Computed values

[GGA-PBEsol] Sb2SeS2, sheet: conduction band minimum below the vacuum level = 3.8 eV
[HSE06 hybrid DFT] GeBiSbTe4, sheet (remark: doubtful): conduction band minimum below the vacuum level = 4.3 eV
[r2SCAN meta-GGA] PbO, sheet, +2% uniaxial strain along a shortest lattice vector: conduction band minimum below the vacuum level = 1.9 eV
[GGA-PBE] SnGeBi4Se4Te4, sheet (remark: doubtful): conduction band minimum below the vacuum level = 4.7 eV
[WC] BN, sheet: conduction band minimum below the vacuum level = 1.2 eV
[HSE06@PBE] tungsten disulfide, sheet: conduction band minimum below the vacuum level = 3.6 eV
[HSE06 hybrid DFT] HgZnCl4, sheet: conduction band minimum below the vacuum level = 4.6 eV
[HSE06+D3(BJ)] InGaSe2, sheet, +0.8% uniaxial strain in its plane, at right angles to a shortest lattice vector (remark: doubtful): conduction band minimum below the vacuum level = 4.2 eV
[LAK] molybdenum diselenide, sheet: conduction band minimum below the vacuum level = 4.1 eV
[GGA-PBE] indium monoselenide, sheet, uniaxially strained in-plane by -1.2%, normal to a shortest lattice vector: conduction band minimum below the vacuum level = 4.4 eV
[GGA-PBE] BiSb5Te9, sheet: conduction band minimum below the vacuum level = 4.4 eV
[HSEsol] CuI, sheet, +3% uniaxial strain in its plane, at right angles to a shortest lattice vector: conduction band minimum below the vacuum level = 2.5 eV
[GGA-PBE] zinc aluminum selenide, sheet: conduction band minimum below the vacuum level = 3.7 eV
[r2SCAN meta-GGA] Ge2PtS3Se3, sheet (remark: doubtful): conduction band minimum below the vacuum level = 4.9 eV
[GGA-PBEsol] ordered W0.5Mo0.5Se2, sheet: conduction band minimum below the vacuum level = 5.1 eV
[GGA-PBEsol] bismuth sulfide, sheet: conduction band minimum below the vacuum level = 5.4 eV